| Compound | Case | Functional | Remark | Shortest Zr–O bond [Å] | Length of the longest zirconium–oxygen bond [Å] | Substrate–adsorbate bond distance d(Zr–O) [Å] |
|---|---|---|---|---|---|---|
| clean monoclinic ZrO₂(1̄11) surface | surface Zr atom (bonded to 6 O, and to O of the adsorbate; 1.4 Å below the adsorbate-free surface's top heavy atom; one of 2 alike) beside reacted hexafluoroacetylacetone (enol) (split into C5HF6O2 (on Zr) and H (on O)), adsorbed at an areal density of 0.75/nm² | r2SCAN+rVV10 | other products may be lower | 2.03 | 2.23 | 2.28 |